formula	symmetry	case	method	surface energy [J/m²]
Mg8Hg4Zn3BeS16	No. 119	(1 1 6) surface plane	r2SCAN meta-GGA	0.65
VW7Se16	No. 187	(0001) surface plane	r2SCAN+rVV10	0.20